Calculated properties

| Compound | Case | Theory | Remark | Result |
|---|---|---|---|---|
| polar o-HfO2 co-doped on the cation sublattice with La (6.25%) and Mo (3.12%) | fully relaxed, single Hf29La2MoO64 SQS | r2SCAN+rVV10 | - | mean static k value at fixed strain 23.8; static dielectric tensor component ε11 at fixed strain, with 1 along the long axis a 20.5; static relative permittivity εr along the b axis at constant strain 26.2; clamped static relative permittivity along the polar axis c 24.6 |
| tetragonal (P42/nmc) HfO2 with uncompensated vacancies on 3.12% of the O sites | stress-free, Hf32O62 cell | DFT-PBEsol | the same calculation in r2SCAN+rVV10 missed its lab check; functionals disagree widely | mean static k value at fixed strain 80.2; ε_min^S (static, smallest principal value) 18.6; intermediate principal static dielectric constant (strain-clamped) 107.0; highest principal component of the static clamped-strain permittivity 115.1 |
| tetragonal (P42/nmc) Hf0.5Zr0.5O2 with Sc on 12.5% of the cation sites and compensating vacancies on 3.12% of the O sites | stress-free, one quasi-random Hf14Zr14Sc4O62 cell | DFT (r2SCAN) | the same calculation in r2SCAN+rVV10 missed its lab check; the tetragonal cell is distorted, and is tetragonal only on average | mean static k value at fixed strain 32.6; ε_min^S (static, smallest principal value) 21.5; intermediate principal static dielectric constant (strain-clamped) 30.9; highest principal component of the static clamped-strain permittivity 45.3 |
| perovskite SrTiO3 with 1 Hf for Ti in 4 formula units | (001) film at -1% biaxial strain, space group P1, pseudocubic axes a ≤ b, single domain at 0 K and fixed strain | DFT-PBEsol | the same calculation in r2SCAN+rVV10 missed its lab check; functionals give different space groups; for one orientation of the dopants; the cell is polar, so this may be a frozen ferroelectric's response; omits the quantum motion that keeps real SrTiO3 non-polar | average static permittivity ⟨εs⟩ 281; static relative permittivity along the film normal 44.9; static κ along the a axis 386; static permittivity εb 413; total (ionic + electronic) dielectric constant in the c direction 44.9 |
| magnesium-doped Hf0.5Zr0.5O2 in the polar Pca2_1 phase, Mg on 3.12% of cation sites with compensating V_O on 1.56% of O sites | (111) film, in-plane biaxial strain -2%, a single quasi-random Zr16Hf15MgO63 configuration | DFT (LDA) | not checked against measurements | mean static k value at fixed strain 22.1; static relative permittivity εr along the film normal at constant strain 23.3; ε∞ (mean) 5.26; static dielectric tensor component ε11 at fixed strain, with 1 along the long axis a 19.0; static relative permittivity εr along the b axis at constant strain 23.2; clamped static relative permittivity along the polar axis c 24.0 |
| Ta,N-codoped polar orthorhombic Hf0.5Zr0.5O2 (Pca2₁) with Ta on 6.25% of cation sites and N on 3.12% of anion sites | fully relaxed, single Hf15Zr15Ta2O62N2 SQS | DFT (LDA) | - | mean static k value at fixed strain 23.4; static dielectric tensor component ε11 at fixed strain, with 1 along the long axis a 20.7; static relative permittivity εr along the b axis at constant strain 25.7; clamped static relative permittivity along the polar axis c 23.7 |
| rutile TiO2 | (110) film at +1% biaxial strain, space group Imma, the ideal rutile cell's axes a ≤ b, single domain at 0 K and fixed strain | r2SCAN+rVV10 with PBEsol's Born charges and ε∞ | this method missed its lab check; its symmetry isn't settled; undoped rutile TiO2 comes out much too soft | average static permittivity ⟨εs⟩ 344; static relative permittivity along the film normal 177; static κ along the a axis 195; static permittivity εb 195; total (ionic + electronic) dielectric constant in the c direction 640 |
| m-phase Hf0.5Zr0.5O2 (P21/c), V dopant at 12.5% of cation sites, compensating cation vacancies at 3.12% of cation sites | fully relaxed, single Zr14Hf13V4O64 SQS | DFT (r2SCAN) | - | mean static k value at fixed strain 21.1; ε_min^S (static, smallest principal value) 17.4; intermediate principal static dielectric constant (strain-clamped) 22.0; highest principal component of the static clamped-strain permittivity 23.9 |